First-principles data

* amorphous LaAlO3, reaction La-O + NH3 → La-NH2 + H-O of one molecule with one La-O bond, at one 2.79 Å bond picked for a low transition state, with the attacked La bonded to 6 O, and the leaving O to 4 La at angles of 87°, 127° and 130° to the bond, in the product: r2SCAN+rVV10 (remark: a learned potential made the glass; other bonds change too; the attacked bond doesn't fully break) Bader effective charge of the La being attacked 2.12 e, partial charge (Bader) on the leaving O -1.39 e, partial charge (Bader) on the molecule's N -1.60 e, atoms-in-molecules (AIM) net charge of the transferred hydrogen 0.62 e